First-principles data

HSE06+D3(BJ) run on O dangling bond (backed by two Al) with Cl in place of the O near the interface of amorphous Al2O3 on monolayer MoS2, depth in a-Al2O3 = 2.0 Å, relative to interface 2 (remark: one site in one model) finished: net magnetic moment (spin only) in charge state 0 = 0.00 Bohr magnetons, shortest interatomic distance from the Cl atom to a bonded neighbour, Al, charge state 0 = 2.200 Å, IAO-based partial atomic charge on Cl at total charge 0 = -0.24 e
HSE06+D3(BJ) run on Si–Cl group in place of an Si–O• dangling bond near the interface of amorphous SiO2 on monolayer MoS2, depth in a-SiO2 = 0.5 Å, relative to interface 1 (remark: one site in one model) finished: net magnetic moment (spin only) in charge state 0 = 0.00 Bohr magnetons, shortest interatomic distance from the Cl atom to a bonded neighbour, Si, charge state 0 = 2.025 Å, IAO-based partial atomic charge on Cl at total charge 0 = -0.30 e
DFT-HSE06 run on nitrogen vacancy with added fluorine near the interface between Si3N4 and (001) silicon, depth in a-Si3N4 = 0.3 Å, relative to interface 1 (remark: one site in one model; the defect moves or rebonds away from this site) finished: net magnetic moment (spin only) in charge state +2 = 0.00 Bohr magnetons, shortest interatomic distance from the F atom to a bonded neighbour, Si, charge state +2 = 1.645 Å, IAO-based partial atomic charge on F at total charge +2 = -0.45 e
DFT-HSE06 run on N vacancy with 2 H atoms added near the interface between Al2O3 and Al0.25Ga0.75N(0001), at a depth of 1.5 Å in Al0.25Ga0.75N, measured from interface 1 between its Ga face (0001) and Al2O3 (remark: one site in one model) finished: net magnetic moment (spin only) in charge state -2 = 1 Bohr magnetons, largest atomic Hirshfeld spin population, on Ga, charge state -2 = 0.17 Bohr magnetons
DFT-r2SCAN run on interstitial Ni in a-SiOₓ with stoichiometry parameter x = 1.5, q = 0, average of the lowest-energy sites of the cells (remark: the glass is a bond-switching model) finished: spin moment of the whole cell (N↑ − N↓) = 0.0 Bohr magnetons
DFT-HSE06 run on a Ge vacancy near the interface of SiO2 on Si0.75Ge0.25(001) strained to Si, 6.1 Å into the Si0.75Ge0.25 from interface 2, at a site bonded to 1 Ge + 3 Si (remark: one site in one model) finished: net magnetic moment (spin only) in charge state +1 = 1 Bohr magnetons, minimum Si-Ge distance across the vacancy (q = +1) = 3.02 Å, largest atomic Hirshfeld spin population, on Si, charge state +1 = 0.46 Bohr magnetons
DFT-HSE06 run on Ga dangling bond (backed by three As) with Si in place of the Ga near the interface of Al2O3 on In0.5Ga0.5As(110), 1.1 Å into In0.5Ga0.5As from interface 1 (top (110) face of In0.5Ga0.5As, in contact with Al2O3) (remark: one site in one model) finished: net magnetic moment (spin only) in charge state 0 = 0.00 Bohr magnetons, shortest interatomic distance from the Si atom to a bonded neighbour, As, charge state 0 = 2.420 Å, IAO-based partial atomic charge on Si at total charge 0 = -0.01 e
DFT-HSE06 run on Si vacancy with 3 N in place of 3 C beside it near the interface of SiO2 on the polar faces of 4H-SiC, depth 3.2 Å in the 4H-SiC, SiO2 on Si-face (0001), interface 1 (remark: one site in one model) finished: net magnetic moment (spin only) in charge state 0 = 1 Bohr magnetons, largest atomic Hirshfeld spin population, on C, charge state 0 = 0.64 Bohr magnetons
DFT-HSE06 run on O vacancy with added 2 H near the interface of SiO2 on Si0.5Ge0.5(001) strained to Si, in the Si0.5Ge0.5, 0.3 Å away from interface 1 (remark: one site in one model) finished: net magnetic moment (spin only) in charge state +2 = 0.00 Bohr magnetons
DFT-HSE06 run on defect complex of an oxygen vacancy and an added sulfur atom near the a-SiO2/a-InGaZnO4 heterointerface, depth in a-InGaZnO4 = 3.3 Å, relative to interface 1 (remark: one site in one model; the passivant doesn't stay bonded at the defect) finished: net magnetic moment (spin only) in charge state +4 = 0.00 Bohr magnetons, shortest interatomic distance from the S atom to a bonded neighbour, O, charge state +4 = 1.603 Å, IAO-based partial atomic charge on S at total charge +4 = 0.79 e
DFT-HSE06 run on N replacing O near the interface of an amorphous HfO2 layer on amorphous InGaZn4O7, 0.2 Å deep in the a-InGaZn4O7 layer measured from interface 2, bonded to 2 Hf and 1 Zn (remark: one site in one model) finished: net magnetic moment (spin only) in charge state -1 = 0.00 Bohr magnetons, shortest interatomic distance from the N atom to a bonded neighbour, Zn, charge state -1 = 1.956 Å, IAO-based partial atomic charge on N at total charge -1 = -1.18 e
DFT-HSE06 run on interstitial H near the interface of SiO2 on relaxed Si0.25Ge0.75(001), 2.8 Å from interface 2 in a-SiO2, bonded to 1 Ge for q = +1 and to 1 H for q = -1 (remark: one site in one model; the defect moves or rebonds away from this site) finished: net magnetic moment (spin only) in charge state 0 = 1 Bohr magnetons, d_min of the H atom (bond to H, q = 0) = 0.745 Å, IAO-based partial atomic charge on H at total charge 0 = 0.00 e, largest atomic Hirshfeld spin population, on Ge, charge state 0 = 0.58 Bohr magnetons
DFT-HSE06 run on Zn vacancy with added H near the interface of amorphous Al2O3 on ZnO(11-20), in the ZnO, 2.3 Å away from interface 1 (remark: one site in one model) finished: net magnetic moment (spin only) in charge state +1 = 0.00 Bohr magnetons, shortest interatomic distance from the H atom to a bonded neighbour, O, charge state +1 = 0.971 Å, IAO-based partial atomic charge on H at total charge +1 = 0.40 e
DFT-HSE06 run on an O vacancy near the interface of monoclinic ZrO2(001) on amorphous SiO2, 0.8 Å into the monoclinic ZrO2 from interface 2, at a site bonded to 2 Zr (remark: one site in one model) finished: net magnetic moment (spin only) in charge state -2 = 0.00 Bohr magnetons, shortest Zr-Zr distance across the vacancy in charge state -2 = 3.06 Å, largest atomic Hirshfeld spin population, on Zr, charge state -2 = 0.21 Bohr magnetons
DFT-HSE06 run on a Si dangling bond (backed by two N and one O) with added OH near the interface of Si2N2O on Si(001), 3.4 Å into the amorphous Si2N2O from interface 2 (remark: one site in one model; the passivant also bonds to other atoms) finished: net magnetic moment (spin only) in charge state 0 = 0.00 Bohr magnetons
DFT-HSE06 run on oxygen vacancy with an added hydrogen atom near the interface of monoclinic HfO2(001) deposited on amorphous SiO2, located in the monoclinic-phase HfO2, 5.9 Å off interface #1 (remark: one site in one model) finished: net magnetic moment (spin only) in charge state 0 = 1 Bohr magnetons, shortest interatomic distance from the H atom to a bonded neighbour, Hf, charge state 0 = 2.096 Å, IAO-based partial atomic charge on H at total charge 0 = -0.32 e, largest atomic Hirshfeld spin population, on Hf, charge state 0 = 0.39 Bohr magnetons